Computed values

GdFe₂Si₂ (No. 139) by DFT (PBEsol) → magnetic moment per atom 0.00 Bohr magnetons per atom
CsLaS₂ (No. 166), using the CsErS₂ cell parameters by DFT (PBEsol) (remark: without LO-TO splitting) → ω_max(Γ) 277 cm-1
VPbO₂ (No. 166), +3% uniaxial deformation along [11̄00] by DFT (PBEsol) → average DOS within approximately ±0.2 eV of the Fermi level 0.819 states/eV per atom, mean carrier speed at the Fermi energy 2.389 10⁵ m/s, spin polarisation in the vicinity of the Fermi level 88.78 %, maximum local spin moment 1.480 μB, uniaxial stress (tension positive) 1.781 GPa
Zn5S2SeTe2 (Cm), +2% biaxial strain in the (001) plane by Stillinger-Weber (force field) → lowest optical-branch frequency at the BZ center (negative for an imaginary mode) 77.40 cm-1
Y₂BiO₂ (No. 139), uniaxial [100] strain of +4.5%, laterally clamped by DFT (PBEsol) → lowest optical-branch frequency at the BZ center (negative for an imaginary mode) 50.92 cm-1
HgZn₂SeTe₂ (No. 44) by DFT (PBEsol) → arithmetic mean of the Voigt and Reuss shear moduli 20.37 GPa, VRH Young's modulus 53.90 GPa, polycrystalline Poisson's ratio ν (Hill average) 0.323, longitudinal wave speed cL in a polycrystal 3.447 km s⁻¹, transverse wave speed cT in a polycrystalline solid 1.762 km s⁻¹
AgAuIn2S4 (I-4) by r2SCAN meta-GGA → lowest optical-branch frequency at the BZ center (negative for an imaginary mode) -27.40 cm-1
NaSbSe₂ (No. 166) by PET-OMat-S+D3(BJ) (machine-learned potential) → mean phonon thermal conductivity κph at a temperature of 300 K 1.711 W m⁻¹ K⁻¹, κL (⊥ c, 300 K) 1.952 W m⁻¹ K⁻¹, lattice thermal conductivity parallel to c (300 K) 1.228 W m⁻¹ K⁻¹, directionally averaged lattice thermal conductivity at 300 K without isotope scattering 1.718 W m⁻¹ K⁻¹
Cd₃Hg₂Se₅ (No. 160) by PET-OMat-S (machine-learned potential) (remark: without LO-TO splitting) → ω_max(Γ) 178 cm-1
Ge₃SeTe₂ (No. 156) by PET-OMat-S (machine-learned potential) → formation enthalpy -0.13 eV/atom
CaAuAlSi₂ (No. 119) by r2SCAN meta-GGA (remark: without LO-TO splitting) → ω_max(Γ) 464 cm-1
Hg₅Zn₂Se₇ (No. 119) by SG4 → calculated bandgap 0.00 eV
Li₂Sn₂Se₃ (No. 12) by HSE06 hybrid DFT → formation enthalpy -0.80 eV/atom
Ca₂PdAuP₂ (No. 187) by rVV10 → formation enthalpy -0.95 eV/atom
MgAgAlTe₃ (No. 8) by DFT (PBEsol) → bulk modulus 44 GPa
HfZrLi₂ (No. 99) by HSE06 hybrid DFT → elastic tensor component C13 17.49 GPa, elastic tensor component C33 35.46 GPa, elastic tensor component C44 18.79 GPa, polycrystalline Poisson's ratio ν (Hill average) 0.228, longitudinal wave speed cL in a polycrystal 3.517 km s⁻¹, transverse wave speed cT in a polycrystalline solid 2.088 km s⁻¹